DFT results

Formula, Theory, Remark, Gibbs free energy of reaction at 298 K and 1 bar [kJ/mol], Gibbs free energy of reaction at 500 K and 1 bar [kJ/mol], Gibbs free energy of reaction at 700 K and 1 bar [kJ/mol]
gas-phase reaction [ZnMeI]2 → 2 ZnMeI, ωB97M-V//PBE0-D3(BJ), not checked against measurements, 13, -17, -47